[r2SCAN+rVV10//rev-vdW-DF2] Ir(hfac)(CO)2 adsorbed on Ir(111) precovered with 7.4 Si per nm², 1.61 nm² cell, hfac: hexafluoroacetylacetonate (remark: the same calculation in rev-vdW-DF2 missed its lab check on clean surfaces; the surface itself rearranges): surface binding energy of the adsorbate, Eb (negative if bound) = -4.37 eV, adsorption energy difference from the bare surface (positive if weaker) = -0.76 eV
[HSE06-D3//r2SCAN+rVV10] hexafluorobutadiene adsorbed on aminated monoclinic HfO2(001), with 3.8 bridging NH2 and 3.8 bridging OH per nm², coverage 0.95 per nm², intact (remark: not checked against measurements; the surface is metastable, as it has a lower form; at best metastable, as a reacted form is lower in r2SCAN+rVV10): adsorption energy, negative when adsorption is favourable = -0.52 eV
[HSE06-D3//r2SCAN+rVV10] F2 adsorbed on hydroxylated β-Ga2O3(010), with 5.8 terminal OH and 5.8 bridging OH per nm², coverage 0.73 per nm², intact (remark: not checked against measurements; partly dissociated, with a bond stretched by over 18%; at best metastable, as a reacted form is lower in r2SCAN+rVV10): adsorption energy, negative when adsorption is favourable = 0.09 eV
[RPBE-D3//r2SCAN+rVV10] hexafluorobutadiene adsorbed on Si(100)-(2×1), with one F on each dimer atom, coverage 0.85 per nm², intact (remark: not checked against measurements; at best metastable, as a reacted form is lower in r2SCAN+rVV10): adsorption energy, negative when adsorption is favourable = -0.08 eV
[ωB97M-V//r2SCAN+rVV10] SiF4 adsorbed on Si0.5Ge0.5(100), with OH on each dimer's Si and H on its Ge, on alternate sides of the row, coverage 0.82 per nm², intact (remark: not checked against measurements; one random arrangement of the alloy): adsorption energy, negative when adsorption is favourable = -0.46 eV
[RPBE-D3//r2SCAN+rVV10] W(NtBu)2(NMe2)2 adsorbed on bare wurtzite ZnO(10-10), coverage 0.54 per nm², intact (remark: not checked against measurements): adsorption energy, negative when adsorption is favourable = -3.33 eV
[optB88-vdW//rev-vdW-DF2] chd adsorbed on Ru(0001) precovered with 1.3 PhEt per nm², 1.59 nm² cell, PhEt: ethylbenzene, chd: 1,3-cyclohexadiene (remark: the same calculation in rev-vdW-DF2 missed its lab check on clean surfaces): surface binding energy of the adsorbate, Eb (negative if bound) = -1.92 eV
[rev-vdW-DF2//r2SCAN+rVV10] trisilylamine adsorbed on bare AlN(10-10), coverage 1.08 per nm², intact (remark: not checked against measurements; at best metastable, as a reacted form is lower in r2SCAN+rVV10): adsorption energy, negative when adsorption is favourable = -1.14 eV